formula & symmetry & method & result \\
\hline
LaRhB & Pmma & r2SCAN meta-GGA & mass density 7.67 g/cc; ΔE vs. competing phases 68 meV/atom; energy of cohesion 5.87 eV atom⁻¹; density of states at the Fermi level 0.32 per eV per atom \\
ZrNb3Fe8(101) surface & I-42d & r2SCAN meta-GGA & surface energy 2.65 J/m² \\
Hf4CrC3P2 & P-3m1 & r2SCAN meta-GGA & modulus of rigidity (G) 144 GPa; Young's modulus (Y) 345 GPa \\
Ta2Ge & I4/mmm & r2SCAN meta-GGA & magnetic moment 0.00 Bohr magnetons per atom \\
Be2GeO4 & Pc & the learned potential PET-MAD, at its own relaxed structure and not DFT's & volume V after geometry optimisation with a machine-learned force field 9.29 Å^3/atom; E_f (MLIP energies, MLIP-relaxed geometries) -2.447 eV atom⁻¹; MLIP energy above competing phases (MLIP-relaxed structures) 56 meV/atom \\
Fe2CoSi & Cmcm & DFT (PBEsol) & E_f -0.31 eV atom⁻¹ \\
Rh2NbAl & P4/mmm & r2SCAN meta-GGA & volume 14.4 Å^3/atom \\
CaMn2Si2 & I4/mmm & r2SCAN meta-GGA & ΔE = E(FM) − E(lowest order, noncollinear included) 191 meV per magnetic atom \\
V2RuAg & P4/mmm & r2SCAN meta-GGA & magnetic moment 0.00 Bohr magnetons per atom \\
FePd6Au & P4/mmm & r2SCAN meta-GGA & modulus of rigidity (G) 58 GPa; Young's modulus (Y) 158 GPa \\
AuGeSe3 & P-1 & r²SCAN+rVV10 & volume 28.3 Å^3/atom \\
LiMn2In & F-43m & r2SCAN meta-GGA & mass density 5.87 g/cc; ΔE vs. competing phases 41 meV/atom; energy of cohesion 2.75 eV atom⁻¹; density of states at the Fermi level 0.37 per eV per atom \\
Na4PbNiO3 & P4/mmm & r2SCAN meta-GGA & magnetic moment 0.00 Bohr magnetons per atom \\
ZrNH & P-62m & HSE06 hybrid DFT & calculated minimum direct band gap 1.97 eV \\
SrRu2Sb2 & I4/mmm & r2SCAN meta-GGA & volume 22.7 Å^3/atom \\
SnGeSiS6 & P6_322 & r²SCAN+rVV10 & volume 22.5 Å^3/atom \\